First-principles data

crystal  symmetry  case  functional  result
Fr₅CuO₂Te  P4/mmm  (110)-plane biaxial strain: -1%  GGA-PBEsol  cell volume per atom 38.0 A^3/atom
Be₂ScWS₃O₃  P1  -  GGA-PBEsol  lowest zone-center optical phonon frequency (negative if imaginary) 92.26 cm⁻¹